{"compound": "Cl1 H1 I1 K1", "space_group": "Pm", "method": "PBEsol", "mean electronic dielectric constant ε∞": 2.589, "static refractive index n(0) averaged over directions": 1.609}
{"compound": "Al5As4Sb", "space_group": "Imm2", "method": "PBEsol", "remark": "doubtful", "mean electronic dielectric constant ε∞": 10.15, "average lattice thermal conductivity at room temperature [W m-1 K-1]": 33.62, "average κL at room temperature (isotopically pure) [W m-1 K-1]": 33.89, "static refractive index n(0) averaged over directions": 3.186}
{"compound": "Ca1 Pb1 Te2", "space_group": "P4/mmm", "method": "PBEsol", "remark": "doubtful", "mean electronic dielectric constant ε∞": 17.18, "average lattice thermal conductivity at room temperature [W m-1 K-1]": 3.618, "phonon thermal conductivity perpendicular to the c-axis at room temperature [W m-1 K-1]": 3.414, "c-axis κ_lat at room temperature [W m-1 K-1]": 4.026, "average κL at room temperature (isotopically pure) [W m-1 K-1]": 3.656, "static refractive index n(0) averaged over directions": 4.146}
{"compound": "Ba1 O6 Sr1 Te1 Zn1", "space_group": "Cm", "method": "r²SCAN", "mean electronic dielectric constant ε∞": 4.098, "static refractive index n(0) averaged over directions": 2.024}
{"compound": "Be3 Cd1 Mg2 Se6", "space_group": "C2", "method": "PBEsol", "mean electronic dielectric constant ε∞": 5.973, "static refractive index n(0) averaged over directions": 2.444}
{"compound": "La2 O6 Sn1 Sr1", "space_group": "R3", "method": "r²SCAN+D3(BJ)", "mean electronic dielectric constant ε∞": 4.010, "static refractive index n(0) averaged over directions": 2.002, "optical birefringence (extraordinary minus ordinary)": -0.065}
{"compound": "ilmenite MgSnO3", "method": "r²SCAN+D3(BJ)", "mean electronic dielectric constant ε∞": 3.565, "static refractive index n(0) averaged over directions": 1.888, "optical birefringence (extraordinary minus ordinary)": -0.089}
{"compound": "CdAlSbTe", "space_group": "R3m", "method": "PBEsol", "remark": "doubtful", "mean electronic dielectric constant ε∞": 10.57, "average lattice thermal conductivity at room temperature [W m-1 K-1]": 7.363, "phonon thermal conductivity perpendicular to the c-axis at room temperature [W m-1 K-1]": 7.905, "c-axis κ_lat at room temperature [W m-1 K-1]": 6.278, "average κL at room temperature (isotopically pure) [W m-1 K-1]": 7.497, "static refractive index n(0) averaged over directions": 3.251}
{"compound": "Cl2 F4 Ga1 Tl1", "space_group": "C2/m", "method": "r²SCAN+D3(BJ)-ATM", "mean electronic dielectric constant ε∞": 3.196, "static refractive index n(0) averaged over directions": 1.788}
{"compound": "Cs2 S1 Sb2 Te3", "space_group": "P1", "method": "r²SCAN", "mean electronic dielectric constant ε∞": 5.892, "static refractive index n(0) averaged over directions": 2.427}
{"compound": "Ba1 Bi1 F1 Mg1", "space_group": "P4/nmm", "system": "+1% biaxial strain parallel to (001)", "method": "PBEsol", "remark": "doubtful", "mean electronic dielectric constant ε∞": 8.408, "static refractive index n(0) averaged over directions": 2.900}
{"compound": "Cl6 Cs2 Ir1 Na1", "space_group": "Fm-3m", "method": "LDA", "remark": "doubtful", "mean electronic dielectric constant ε∞": 3.356, "static refractive index n(0) averaged over directions": 1.832}
{"compound": "Hf2 O6 Ti1", "space_group": "C2/m", "method": "r²SCAN+D3(BJ)-ATM", "mean electronic dielectric constant ε∞": 4.280, "static refractive index n(0) averaged over directions": 2.069}
{"compound": "Ca2 H4 Pt1", "space_group": "I4/mmm", "method": "PBEsol", "remark": "doubtful: the k-mesh, or the interpolation on it, may be too coarse", "mean electronic dielectric constant ε∞": 39.64}
{"compound": "ordered Cd0.25Zn0.75S", "space_group": "R3m", "system": "under 6 GPa pressure", "method": "r²SCAN+D3(BJ)-ATM", "mean electronic dielectric constant ε∞": 5.484, "static refractive index n(0) averaged over directions": 2.342, "optical birefringence (extraordinary minus ordinary)": 0.052}
{"compound": "Cu2 In1 S1 Sc1 Se3", "space_group": "P1", "method": "r²SCAN", "remark": "doubtful", "mean electronic dielectric constant ε∞": 8.463, "static refractive index n(0) averaged over directions": 2.909}
{"compound": "La1 O8 V2 Y1", "space_group": "I-4", "method": "PBEsol", "mean electronic dielectric constant ε∞": 5.029, "static refractive index n(0) averaged over directions": 2.243, "optical birefringence (extraordinary minus ordinary)": -0.086}
{"compound": "Ir1 Li1 Se2", "space_group": "P-3m1", "method": "GAM", "remark": "doubtful", "mean electronic dielectric constant ε∞": 13.70, "static refractive index n(0) averaged over directions": 3.701}
{"compound": "Ca1 Pb4 S3 Se2", "space_group": "C2/m", "method": "PBEsol", "remark": "doubtful", "mean electronic dielectric constant ε∞": 14.69, "static refractive index n(0) averaged over directions": 3.832}
{"compound": "C4 Cs1 K1 Na2", "space_group": "Pmm2", "method": "PBEsol", "mean electronic dielectric constant ε∞": 2.959, "static refractive index n(0) averaged over directions": 1.720}
{"compound": "Rb2SrCaAs2", "space_group": "P-4m2", "method": "r²SCAN", "mean electronic dielectric constant ε∞": 5.262, "static refractive index n(0) averaged over directions": 2.294}
{"compound": "Br6 Pb1 Rb1 Tl1", "space_group": "P312", "method": "r²SCAN", "mean electronic dielectric constant ε∞": 3.418, "static refractive index n(0) averaged over directions": 1.849}
{"compound": "Ca4SSe3", "space_group": "Cmmm", "system": "-2.4% biaxial strain in the (001) plane", "method": "r²SCAN+D4", "mean electronic dielectric constant ε∞": 5.045, "static refractive index n(0) averaged over directions": 2.246}
{"compound": "BaNiO3", "space_group": "P63mc", "system": "-3% uniaxial strain along [11-20]", "method": "PBEsol", "remark": "doubtful", "mean electronic dielectric constant ε∞": 6.448, "static refractive index n(0) averaged over directions": 2.539}